Computed values

Q: What does RPBE//rev-vdW-DF2 give for SiCl2F2(ads) on HfSi(210) (Si-term., b < c < a) (remark: the same calculation in rev-vdW-DF2 missed its lab check)?
A: The adsorption energy (negative if bound) is 0.16 eV and the formation energy (against HF(g), SiH4(g), HCl(g) and H2(g)) is -3.53 eV.

Q: What does r²SCAN give for a free-standing 2.8 nm thick (001) film of Al3Zr (I4/mmm) (D023 structure, 19 atomic layers, both faces Al-terminated and cut 2.14 Å above the next Al/Zr layer)?
A: The relaxed interlayer spacing (layers 1 and 2 from the top) is 2.087 Å, the relaxed interlayer spacing (layers 2 and 3 from the top) is 0.049 Å and the relaxed interlayer spacing (layers 3 and 4 from the top) is 2.063 Å.

Q: What does r²SCAN+rVV10 give for an isolated O adatom on Ir(100) (remark: this method missed its lab check on barriers)?
A: The hopping diffusion barrier in the easiest direction is 0.310 eV.

Task: estimate the r²SCAN result for an O vacancy near the o-HfO2(100)/a-Al2O3 interface (site 5.9 Å deep in the orthorhombic HfO2 layer from interface 1, bound to 3 Hf atoms) (remark: one site in one model; a metastable level in HSE06; the same calculation in HSE06 missed its lab check).
Answer: transition level above valence band of orthorhombic HfO2 (+1/0) 3.40 eV, transition level above valence band of orthorhombic HfO2 (0/-1) 4.45 eV and transition level above valence band of orthorhombic HfO2 (-1/-2) 4.33 eV

Task: estimate the rev-vdW-DF2 on r²SCAN+rVV10 geometries result for the reaction Ge-Se + HF → Ge-F + H-Se of one molecule with one Ge-Se bond in GeSe2 glass (attack on Ge bonded to 4 Se, cleaving one typical 2.41 Å bond to Se that bridges 2 Ge at 103°) (remark: barely checked against measurements; a learned potential made the glass; probably about 0.2 eV too low, to judge by coupled cluster on molecules; includes a lasting rearrangement of the glass; a higher saddle may lie on the way).
Answer: transition-state energy (relative to the free gas and the empty glass) 0.95 eV

Task: estimate the DD-PBE0 on r²SCAN geometries result for W_i in amorphous GeS2 (EF at midgap) (remark: not checked against measurements; a learned potential made the glass; no lower charge was tried; the guest binds to a flaw of the glass in some cells).
Answer: most stable charge state 0.00 e

Q: What does harmonic transition-state theory on RPBE//rev-vdW-DF2 give for the elementary step CH3OH* → CH2OH* + H* on CO-covered Mo(110) with 7.1 preadsorbed CO per nm² (simulation cell of 1.12 nm² in the surface plane)?
A: The log10 of the forward rate constant in s⁻¹ (200 °C) is 2.8, the log10 of the forward rate constant in s⁻¹ (300 °C) is 4.4, the log10 of the forward rate constant in s⁻¹ (400 °C) is 5.6 and the log10 of the backward rate constant in s⁻¹ (300 °C, per site at unit coverages) is 6.8.

Q: What does r²SCAN on HSE06 geometries give for Mg at the Ga position paired with N at the O position in β-Ga2O3 (C2/m, monoclinic) (charge +3, spin 1/2, on the O site with 3 Ga at a mean 1.91 Å and the Ga site with 6 O at a mean 2.00 Å, about C1 symmetry, nucleus: Ga with 4 O at 1.79 to 2.03 Å, 2.76 Å from the atom with the most spin)?
A: The quadrupole coupling eQVzz/h of ⁶⁹Ga is 60.1 MHz and the net spin on the atom (in its Voronoi cell) is 0.009 electrons.